Computed values

Compound, Space group, System, Functional, Result
ZnAl₁₀O₁₆, "R3m, no. 160", In replacing Zn, r²SCAN with HSE06 band edges, (+/0) level relative to the valence band maximum 5.58 eV; (+/0) level's depth below the conduction band minimum 0.82 eV; (0/-) level relative to the valence band maximum 6.10 eV; (0/-) level's depth below the conduction band minimum 0.30 eV
ScAsS3, Pnma, "F on S's site, site 4c at 0.49 0.25 0.62, in the growth that favours it most", r²SCAN+rVV10 with HSE06 band edges, defect formation energy at mid-gap 0.26 eV